r²SCAN+rVV10 gives CuK₂Se₄V (space group No. 70) a bulk modulus of 24 GPa. r2SCAN gives Ru₂ScTa (space group No. 225) a bulk modulus of 220 GPa. r2SCAN predicts that Co₂Ga₃RuZr₃ (space group No. 189) has a bulk modulus of 151 GPa. r2SCAN gives Th3SnN3 (space group C2/m) a bulk modulus of 107 GPa.